Computed values

1. (2×2)-O/Ru(0001) (0.25 ML, hcp hollow), surface Ru atom (bonded to H and 9 Ru; 1.2 Å below the adsorbate-free surface's top heavy atom) beside intact adsorbed trimethyl(pyrrolidino)silane, at a coverage of 0.99/nm²: RPBE ΔSCF on r2SCAN+rVV10 geometries (remark: its lab check passed, but had no case like this) binding energy E_b of the ruthenium 3d5/2 level with respect to the Fermi energy after calibration to one experimental line 279.58 eV, ΔBE(Ru 3d5/2) vs. the substrate peak -0.42 eV
2. bare RuAl(110), surface Ru atom (bonded to H, 6 Al and 4 Ru, and to 2 B of the adsorbate; 0.2 Å above the adsorbate-free surface's top heavy atom) beside reacted B2H6 (split into B2H4 (on Ru) and 2 × H (on Ru)), coverage 1.00 per nm²: PBEsol ΔSCF on r2SCAN+rVV10 geometries (remark: its lab check passed, but had no case like this; its calibration, in a metal, may not carry over; other products may be lower) binding energy E_b of the ruthenium 3d5/2 level with respect to the Fermi energy after calibration to one experimental line 279.25 eV